r2SCAN+rVV10 predicts that a surface Zr atom (bonded to 6 O, and to F of the adsorbate; 0.8 Å below the adsorbate-free surface's top heavy atom; one of 2 alike) beside reacted CF2 (split into CF (on O and Zr) and F (on Zr)) on clean (1̄11) face of ZrO₂ in the monoclinic phase (coverage 0.75 per nm²) (remark: other products may be lower) has a minimum Zr–O bond length of 2.00 Å, a longest Zr–O bond length of 2.23 Å and a r(Zr_surf–F_ads) of 2.72 Å.